Computed values

Compound  Symmetry  System  Theory  Remark  Result
ZnInGaO4 (IGZO)  No. 160  Fe interstitial, ordered structure, charge state +3, 5 unpaired electrons, phonon-carrier scattering neglected, defect concentration 1×10²⁰ cm⁻³, directionally averaged  PBEsol (partly with r2SCAN force constants) + T-matrix and Boltzmann transport  the same calculation in r2SCAN missed its lab check on dopants that give free carriers; the defect's scattering is probably a little low; leaves out scattering by the defect's spin or reorientation; the real, disordered material conducts heat much less well  κL (300 K, massless defect, IFC perturbation only) 15.1 W/mK
3C-carborundum  -  substitutional Cl impurity at the C site, q = +1, defect density 1×10²⁰ cm⁻³, without phonon-carrier scattering  HSE06 (partly with r2SCAN force constants) + T-matrix and Boltzmann transport  the same calculation in r2SCAN missed its lab check on dopants that give free carriers; may not be converged in the phonon mesh; from a small supercell, whose images affect the defect strongly  LTC at room temperature with the defect modelled solely by its mass difference ΔM 388 W/mK
wurtzite aluminium nitride  No. 186  substitutional Sr impurity at the Al site, charge state -1, free-carrier scattering neglected, defect concentration 1 × 10²⁰ cm⁻³, directionally averaged  HSE06 (partly with r2SCAN force constants) + T-matrix and Boltzmann transport  the same calculation in r2SCAN missed its lab check on dopants that give free carriers  LTC at room temperature with the defect modelled solely by its mass difference ΔM 165 W/mK
C  Fd-3m  Pt on C's site, charge +1, 1 unpaired electron, no free-carrier scattering  r2SCAN + T-matrix and Boltzmann transport  this method missed its lab check on dopants that give free carriers; leaves out scattering by the defect's spin or reorientation; rough, as it's largely extrapolated to long waves; rough, as its electronic state depends on the k-points; the force constants are rough  lattice thermal conductivity at room temperature for a defect concentration of 1 × 10²¹ cm⁻³ 65.6 W/mK
beta-trisilicon tetranitride  -  substitutional Ti impurity at the Si site, 1 × 10²⁰ neutral defects per cubic centimeter  HSE06 (partly with r2SCAN force constants) + T-matrix and Boltzmann transport  the same calculation in r2SCAN missed its lab check; this method makes the pure crystal's conductivity far too high  lattice thermal conductivity perpendicular to the c axis at room temperature 83.3 W/mK; phonon thermal conductivity parallel to the c-axis at room temperature 158 W/mK